Q: What does DFT-r2SCAN give for a Ga atom (bonded to 4 O at 1.84 to 1.92 Å) in amorphous InGaZnO4 of low density (4.75 g/cm³) (defect-free, quenched sample 5) (remark: such values missed their lab check; a learned potential made the glass)?
A: The ⁷¹Ga QCC (C_Q) is 24.7 MHz and the η_Q is 0.82.

Task: estimate the HSE06 on r²SCAN geometries result for a Ga atom (bonded to 4 O at 1.80 to 1.92 Å) in amorphous In-Ga-Zn-O (In:Ga:Zn = 1:1:2) (defect-free, quenched sample 1) (remark: such values missed their lab check; a learned potential made the glass).
Answer: ⁷¹Ga QCC (C_Q) 18.8 MHz

Task: estimate the HSE06 on r²SCAN geometries result for a Ga atom (bonded to 4 O; 2.65 Å from the defect) at interstitial H (charge -1; as a hydroxyl; nearest metals Ga at 2.5 Å, Ga at 2.5 Å, Ga at 2.6 Å, Ga at 2.7 Å and Ga at 2.7 Å) in amorphous Ga2O3 (remark: such values missed their lab check; a learned potential made the glass; metals trap two of the electrons, and in HSE06 such forms are almost never as stable as charge +1; includes a lasting rearrangement of the glass; the sign means little, as η is near 1).
Answer: ⁷¹Ga QCC (C_Q) -12.4 MHz

Task: estimate the LAK on r²SCAN geometries result for a Ga atom (bonded to 4 O; 3.86 Å from the defect) at an O vacancy (charge +2; the missing O was bonded to 2 In and 1 Ga; nearest metals Ga at 1.9 Å, In at 2.2 Å, In at 2.2 Å, In at 3.4 Å and In at 3.8 Å) in amorphous In-Ga-Zn-O (In:Ga:Zn = 3:1:1) (remark: such values missed their lab check; a learned potential made the glass; includes a lasting rearrangement of the glass).
Answer: ⁷¹Ga QCC (C_Q) 19.0 MHz